First-principles data

Crystal & Method & First reactant's reacting W–H bond length [Å] & Mayer's bond order for the reacting tungsten-hydrogen bond in the first-listed reactant & Hirshfeld charge q_W in reactant 1 [e] & d(H–N) of the reacting bond in the second reactant [Å] & Mayer bond order in reactant 2 of the H–N bond involved in the reaction \\
\hline
gas-phase protolysis WH2Cp2 + (CH3)3CNH2 → WH((CH3)3CNH)Cp2 + H2 & ωB97X-D3(BJ) & 1.70 & 0.90 & 0.17 & 1.02 & 0.99 \\